Calculated properties

r2SCAN with semicore states run on glassy InGaZnO₄, In atom (bonded to 5 O at 2.10 to 2.27 Å), undefected host, quenched structure no. 3 (remark: such values missed their lab check, which had only other elements; a learned potential made the glass) finished: ¹¹⁵In C_Q = 117 MHz